The etch step (*O)3SiF + H2O(g) → (*O)2SiF(OH) + *OH (H2O breaking the Si-O back bond) on amorphous SiO₂ with a surface OH concentration of 4.1 × 10¹⁴ cm⁻² (reactant-state bonds at one Si centre: r(Si–F) = 1.58 Å, r(Si–O) = 1.60/1.61/1.64 Å, cell area = 1.45 nm²) was studied in ωB97M-V//r²SCAN+rVV10 (remark: r2SCAN+rVV10 missed its lab check on barriers; a higher saddle may lie on the way; one patch of a glass that a learned potential made; one site of one small amorphous model; the reference surface relaxed to a lower form; the surface is metastable, as it has a lower form), where its Ea from the adsorbed state equals 1.37 eV, its ETS relative to the separated reactants equals 0.74 eV and its reverse activation energy equals 2.05 eV.

The reaction Si2H6(g) + H* → Si2H5* + H2(g) (exchange with a surface group; the molecule's Si atom gives one of its own H atoms to the leaving group, and takes the surface's) at a surface Si atom on Si(110):H (lateral cell area of 1.25 nm²) was studied in RPBE//r²SCAN+rVV10 (remark: not checked against measurements), where its Ea from the adsorbed state equals 2.09 eV, its TS energy vs. separated reactants equals 2.22 eV, its reverse reaction barrier relative to the adsorbed product state equals 1.99 eV and its max(Ej − Ei) over all states i and later states j of the reaction path, including the desorbed state equals 2.22 eV.